AlAsO4 (space group Cmmm), at 300 K / r2SCAN meta-GGA / frequency below which phonons contribute 50% of κ<sub>L</sub>: 148 cm⁻¹ / frequency below which phonons contribute 90% of κ<sub>L</sub>: 380 cm⁻¹
Y<sub>4</sub>Al<sub>2</sub>O<sub>9</sub> (space group P2<sub>1</sub>/c, #14), calculated at 600 K / r2SCAN meta-GGA / frequency below which phonons contribute 50% of κ<sub>L</sub>: 48 cm⁻¹ / frequency below which phonons contribute 90% of κ<sub>L</sub>: 312 cm⁻¹
Sr<sub>3</sub>Gd<sub>4</sub>O<sub>9</sub> (space group R3, #146), calculated at 300 K / r2SCAN meta-GGA / frequency below which phonons contribute 50% of κ<sub>L</sub>: 48 cm⁻¹ / frequency below which phonons contribute 90% of κ<sub>L</sub>: 135 cm⁻¹
Lu15ScO24 (space group C2), at 600 K / r2SCAN meta-GGA / frequency below which phonons contribute 50% of κ<sub>L</sub>: 49 cm⁻¹ / frequency below which phonons contribute 90% of κ<sub>L</sub>: 95 cm⁻¹